Al8MgPd6 (space group R-3, #148), (11-23) slab by r²SCAN → work function 4.26 eV
La2MgAl3 (space group R-3m), (20-25) surface by r²SCAN+rVV10 → work function 3.16 eV
Zr3Sn2 (space group P4/mbm), (100) surface by r²SCAN → work function 3.80 eV
GeHgNa (space group P2_1/c, #14), (10-2) slab by LDA → work function 3.26 eV
C2Nb2V (space group R-3m, #166), (01-18) slab by r²SCAN → work function 3.73 eV
Nb6IrAu (space group Pm-3), (221) surface by r²SCAN → work function 3.86 eV
C3Sn2Zr5 (space group R-3m, #166), (01-12) slab by GGA-PBEsol → work function 3.77 eV
GdMg2Rh (space group Cmcm, #63), (001) slab by r²SCAN → work function 3.26 eV
antiperovskite CdNNi3, (111) slab, spin-unpolarized by r²SCAN → work function 4.94 eV
B2Mo2Ru (space group Pnnm, #58), (210) slab by r²SCAN → work function 4.25 eV
SZr3 (space group P4_2/n, #86), (101) slab by r²SCAN+rVV10 → work function 3.42 eV
IrMn3Sc2 (space group C2/m, #12), (11-2) slab by r²SCAN → work function 3.88 eV
GdMoB4 (space group Pbam), (041) surface by r²SCAN → work function 3.92 eV
CuSiZr4 (space group P4/mcc, #124), (211) slab by r²SCAN → work function 3.98 eV
Bi2CaNa (space group P4/mmm, #123), (311) slab by r²SCAN → work function 2.90 eV
Pd6ScSn (space group Fm-3m, #225), (110) slab by r²SCAN → work function 4.26 eV